## GaN, V_{N}, charge +2, spin 1/2, about C3v symmetry, nucleus: Ga with 3 N at 1.89 to 1.90 Å, with the most spin, mean of 3 alike
DD-PBE0 on HSE06 geometries results
remark: this charge is never the stable one; the isotropic part lacks core polarization
A_iso(⁶⁹Ga): 70.7 MHz
dipolar hyperfine coupling T(⁶⁹Ga) (A∥ = A_iso + 2T): 27.5 MHz